r2SCAN+rVV10 predicts that FeVTe3 in P21/m, No. 11 has a Fe–Te nearest-neighbor distance of 2.50 Å and a V–Te nearest-neighbor distance of 2.71 Å. r²SCAN predicts that CaCd2IrO6 in P21/c, No. 14 has an Ir–O nearest-neighbor distance of 1.90 Å, a Cd–O nearest-neighbor distance of 2.24 Å and a Ca–O nearest-neighbor distance of 2.25 Å. r2SCAN+U gives Sr2TiNbO6 in C2/m, No. 12 a Ti–O nearest-neighbor distance of 1.98 Å, a Nb–O nearest-neighbor distance of 2.00 Å and a Sr–O nearest-neighbor distance of 2.62 Å. r²SCAN predicts that CaHfZn in P4/nmm, No. 129 has a Hf–Zn nearest-neighbor distance of 2.84 Å and a Ca–Zn nearest-neighbor distance of 3.17 Å. r²SCAN predicts that TiVGeC in P63mc has a V–C nearest-neighbor distance of 2.05 Å, a Ti–C nearest-neighbor distance of 2.11 Å and a V–Ge nearest-neighbor distance of 2.63 Å. r2SCAN+rVV10 predicts that C10H8N2O2S2Sn in P-1, No. 2 has a H–C nearest-neighbor distance of 1.08 Å, a N–O nearest-neighbor distance of 1.33 Å, a N–C nearest-neighbor distance of 1.35 Å, a C–S nearest-neighbor distance of 1.71 Å and a Sn–O nearest-neighbor distance of 2.27 Å. r²SCAN gives PdPt3B2 in Pm, No. 6 a Pt–B nearest-neighbor distance of 2.11 Å and a Pd–B nearest-neighbor distance of 2.20 Å. r²SCAN predicts that La2Rh4SnAs3 in P-4m2, No. 115 has a Rh–As nearest-neighbor distance of 2.42 Å, a Rh–Sn nearest-neighbor distance of 2.60 Å and a La–As nearest-neighbor distance of 3.24 Å.